| formula | space group | system | method | remark | result |
|---|---|---|---|---|---|
| NaCaLuH<sub>6</sub> | P-6, #174 | (11-20) in-plane biaxial strain of -0.8% | BEEF-vdW | - | computed lowest direct bandgap 3.893 eV |
| CuPbF<sub>6</sub> | P-3, #147 | - | PBEsol | doubtful | atomic volume 14.4 Å^3/atom |
| MgHgMn2Te4 | R3m | - | HLE17 | not the ground state | magnetic moment 1.25 μ_B/atom |
| C<sub>28</sub>H<sub>24</sub>N<sub>2</sub>O<sub>4</sub>S<sub>4</sub> | P-1, #2 | - | HSEsol | - | computed bandgap 1.76 eV |
| Rh<sub>4</sub>AuMg<sub>3</sub> | I4<sub>1</sub>/amd, #141 | at 7.5 gigapascals | PBEsol | - | atomic volume 14.1 Å^3/atom |
| Cu<sub>2</sub>InBO<sub>4</sub> | I-4, #82 | - | r²SCAN | - | mass per unit volume 6.138 g/cc; nearest-neighbor distance averaged over all atoms 1.712 Å; lattice parameter a 4.470 Å; c-axis lattice parameter 8.578 Å; average distance from the O site to its first coordination shell 1.485 Å |
| Pb<sub>2</sub>SnS<sub>3</sub> | Immm, #71 | initial space group Imm2 | SevenNet-0 (machine-learned potential) | - | E<sub>form</sub> -0.49 eV atom⁻¹ |
| CrIn | P4/nmm, #129 | - | LDA | not the ground state; doubtful | E<sub>form</sub> 0.29 eV atom⁻¹ |
| La5Se4S | I4/mmm | - | r2SCAN+D4+SOC | - | D(E) averaged from about 0.2 eV below to about 0.2 eV above E<sub>F</sub> 0.612 states/eV per atom |
| Ta<sub>5</sub>VCo<sub>10</sub> | Immm, #71 | +3% biaxial strain parallel to (001), zero out-of-plane strain | PBEsol | - | magnetic moment 0.14 μ_B/atom |
| Hf<sub>2</sub>Nb<sub>2</sub>WC<sub>5</sub> | R3m, #160 | - | HSE06 | - | E<sub>form</sub> -0.67 eV atom⁻¹ |
| KCu<sub>2</sub>PO<sub>4</sub> | I-42m, #121 | - | r²SCAN | - | electron effective mass m* 0.45 m₀ |
| Pd<sub>2</sub>Co<sub>3</sub>Ni<sub>2</sub> | R3m, #160 | - | PBEsol | - | atomic volume 11.8 Å^3/atom |
| NiRh2Ge3 | P-3m1 | - | SCAN | doubtful: it includes the strain energy of another functional's geometry | E<sub>form</sub> -0.24 eV atom⁻¹ |
| C<sub>28</sub>H<sub>14</sub>O<sub>6</sub> | P2<sub>1</sub>/c, #14 | - | r2SCANh | - | computed bandgap 1.13 eV |
| Lu<sub>2</sub>IrCo | P4/mmm, #123 | at 10 gigapascals | LDA | - | atomic volume 15.9 Å^3/atom |
| MgSiBi<sub>2</sub> | P4/mmm, #123 | - | HSE06 | - | D(E) averaged from about 0.2 eV below to about 0.2 eV above E<sub>F</sub> 0.426 states/eV per atom; average band velocity magnitude at E<sub>F</sub> 10.56 10⁵ m/s |
| Zr<sub>4</sub>AlCN<sub>4</sub> | Imm2, #44 | - | MACE-MPA-0 (machine-learned potential) | - | lowest optical phonon frequency at Γ (imaginary shown as negative) -223.8 cm^-1 |
| SrIn<sub>2</sub>SnO<sub>6</sub> | R-3, #148 | - | SevenNet-l3i5 (machine-learned potential) | without LO-TO splitting | highest-frequency Γ mode without LO–TO splitting 542 cm^-1 |
| HfV<sub>2</sub>C<sub>2</sub> | R-3m, #166 | -1.5% uniaxial strain parallel to [11-20] | PET-OMAD-S (machine-learned potential) | - | atomic volume 11.2 Å^3/atom |
| RhCo<sub>4</sub>NiGa<sub>2</sub> | R-3m, #166 | - | r²SCAN | - | mass per unit volume 9.362 g/cc; nearest-neighbor distance averaged over all atoms 2.448 Å; lattice parameter a 4.067 Å; c-axis lattice parameter 19.94 Å; average Rh-site bond length (8 nearest neighbors) 2.513 Å |
| Co<sub>3</sub>PdPt<sub>2</sub> | Amm2, #38 | - | PBEsol | - | atomic volume 12.9 Å^3/atom |
| AuAg<sub>2</sub>Sn<sub>4</sub> | C2/m, #12 | (001) in-plane biaxial strain of -1.5% | r²SCAN | - | d<sub>max</sub> from Au to its first coordination shell 2.984 Å; strain component in the direction normal to (001) 1.758 % |
| CsRb<sub>2</sub>MnO<sub>4</sub> | I-4, #82 | - | r²SCAN | - | electron effective mass m* 1.55 m₀ |